Computed values

the gas-phase reaction GeH2(py) → GeH2 + pyridine, py: pyridine by a collision-limit estimate on ωB97M-V//PBE0-D3(BJ) (remark: not checked against measurements) -> upper-bound log10 k(p→∞) at 200 °C, with k in s⁻¹ 5.8, upper-bound log10 k(p→∞) at 300 °C, with k in s⁻¹ 7.7, upper-bound log10 k(p→∞) at 400 °C, with k in s⁻¹ 9.1
Al3Hf [I4/mmm, #139], point defect V_Hf, Al3Ti-type structure by PBEsol + dilute-defect thermodynamics with r²SCAN vibrations (remark: the same calculation in r2SCAN missed its lab check on diffusion in compounds) -> log₁₀ of the thermal-equilibrium defect concentration per lattice site at 400 °C at exact stoichiometry -13.7, log10 of the equilibrium defect site fraction (per lattice site) at 400 °C, 0.2 at.% Al excess -6.1, log10 of the equilibrium defect site fraction (per lattice site) at 400 °C, 0.2 at.% Hf excess -18.3
gas-phase reaction WO(OMe)4 → WO(OMe)3 + OMe by PBE0-D3(BJ) (remark: not checked against measurements) -> BDE at 298 K 350.9 kJ/mol, ΔS(298 K, 1 bar) for the reaction 191 J/(mol K)
borophosphosilicate glass with three B and two P to 14 Si (modelled as Si28B6P4O75), one Xe atom, at one cell's lowest site, centred 3.08 Å from the nearest atom of the undisturbed glass, closest contact Xe to O 3.29 Å by rev-vdW-DF2 on r²SCAN+rVV10 geometries (remark: not checked against measurements; the glass is a bond-switching model) -> energy of solution from the gas phase (negative if energetically favourable) -0.02 eV
CaPtGe [Pnma], r2SCAN structure, axes b < a < c by r²SCAN with spin–orbit coupling + Boltzmann transport with a constant mean free path (remark: the same calculation in r2SCAN missed its lab check; a component's sign depends on the scattering that is assumed) -> ordinary Hall coefficient for B ∥ a and ωcτ ≪ 1 at 295 K (RH < 0 for electrons) 4.81 ×10⁻¹⁰ m³/C, ordinary Hall coefficient R0 at 295 K in a weak field parallel to b (negative for electron-like carriers) -0.506 ×10⁻¹⁰ m³/C, ordinary part of the weak-field Hall coefficient at 295 K for H//c (RH < 0 if electron-like) -3.25 ×10⁻¹⁰ m³/C, ordinary ⟨RH⟩ (295 K, B → 0, orientation average) 0.352 ×10⁻¹⁰ m³/C
an O vacancy near the interface of amorphous Al2O3 on amorphous In3GaZn2O8, 6.7 Å into the amorphous In3GaZn2O8 from interface 2, total charge +1, reaction: H in the O vacancy → the vacancy + H on a nearby anion by DFT-HSE06 (remark: one path at one site in one model; the products have a lower arrangement; not checked against measurements) -> ETS − EFS 0.40 eV, reaction energy ΔEr (EFS − EIS) 0.09 eV
gas-phase reaction Al(dmap)I2 → AlI2 + dmap, dmap: 1-dimethylamino-2-propoxide by CCSD(T)//PBE0-D3(BJ) (remark: not checked against measurements) -> ΔH_298K of reaction 600.3 kJ/mol
Al substituting for Co at the coincidence interface of Si-terminated CoSi2(111) with β-Si3N4(0001), substituting on the most compressed Co site, one solute atom per 0.49 nm², matched at 4:1 surface cells, rotated by 0°, Si3N4 strained by -1.2% and -1.2% by DFT-r2SCAN (remark: not checked against measurements; an idealized interface, with no sites tried inside the Si3N4) -> solute segregation energy, referenced to a substitutional site in bulk CoSi2 (negative values favour segregation) 0.13 eV
clean ruthenium (0001) surface, tricarbonyl(trimethylenemethane)ruthenium adsorbed on a full inhibitor layer of 3-hexyne (bound by hexyne → C6H9* + ½ H2; 3.2 per nm²), cell footprint 1.57 nm², gas pressure set to 10 Pa by transition-state theory on rev-vdW-DF2//r²SCAN+rVV10 (remark: not checked against measurements; with estimated vibrations) -> log10(equilibrium coverage) of the molecularly adsorbed species at 250 °C, as a fraction of sites and with reactions neglected -11.2
hydroxylated monoclinic ZrO2(-111), with 4.5 bridging OH per nm², surface Zr atom (bonded to 6 O, and to O of the adsorbate; 1.5 Å below the adsorbate-free surface's top heavy atom) beside the adsorbed product of the step (O)2Zr(C5H5)(NMe2)* + H2O → (O)2Zr(C5H5)(OH)* + HNMe2 (earlier: ZrCp(NMe2)3 binds at O-H and loses NMe2 as HNMe2, then the grafted group loses NMe2 as HNMe2 to another O-H), coverage 0.75 per nm² by PBEsol ΔSCF on r²SCAN+rVV10 geometries (remark: its lab check passed, but had no case like this; the product may have lower forms; less sure for a transition metal in a compound) -> EB(Zr 3d5/2) − EB(substrate Zr 3d5/2) 0.04 eV
Mg-doped, O-deficient tetragonal HfO2 (P42/nmc) with Mg on 3.12% of cation sites and compensating vacancies on 1.56% of O sites, εxx = εyy = -3% referred to the polar phase's (001) plane, this phase's own lowest-energy orientation, one SQS realization, Hf31MgO63 by r²SCAN+rVV10 (remark: the tetragonal cell is distorted, and is tetragonal only on average) -> calculated density 10.571 g cm⁻³, effective polar phonon wavenumber 260 cm-1
Hf2Si [I4/mcm, #140] by rev-vdW-DF2 -> average volume per atom 18 A^3/atom
reaction Rh(C2H4)(Cp)* → Rh(C2H4)* + (Cp)* on Rh(211) by optB88-vdW//rev-vdW-DF2 (remark: the same calculation in rev-vdW-DF2 missed its lab check; no saddle, as the path falls straight to the products) -> E_max(proposed path) − E(adsorbed reactant) 0.04 eV
gas-phase ion-pair formation e⁻ + GaMe2(SMe) → GaMe2⁺ + SMe⁻ + e⁻ by B2GP-PLYP-D3(BJ)//ωB97X-D3(BJ) (remark: not checked against measurements) -> thermochemical threshold at 0 K 7.74 eV
CoSi2(001)/Pca2_1-Hf0.5Zr0.5O2(001)/CoSi2(001) junction in short circuit with Si termination of both electrodes, 8 cation planes thick, ordered alloy, fluorite-type CoSi2 strained to fit the film, abrupt single-domain model, polarization counted from cubic fluorite, planes counted from the interface that the polarization points away from by r²SCAN+rVV10 (remark: not checked against measurements; the electrode is strained by up to 5.1%) -> layer-projected DOS at the Fermi energy, cation layer 7 0.0048 per eV per cation, layer-projected DOS at the Fermi energy, cation layer 8 0.14 per eV per cation
indium zinc oxide (amorphous, 1 In per 5 Zn), Zn atom (with a share of the trapped electrons; neighbours O at 1.94, 1.98 and 2.06 Å; nearest metal In at 2.85 Å; 4.37 Å from the defect) at interstitial H (charge -1; as a hydroxyl; nearest metals Zn at 2.3 Å, Zn at 2.4 Å, Zn at 2.4 Å, Zn at 2.5 Å and In at 2.8 Å) by DFT-r2SCAN (remark: a learned potential made the glass; it may ionize in a larger cell; metals trap two of the electrons, and in HSE06 such forms are almost never as stable as charge +1) -> gain ΔNs in sphere-integrated s-state occupation, referenced to the same atom in the defect-free system 0.05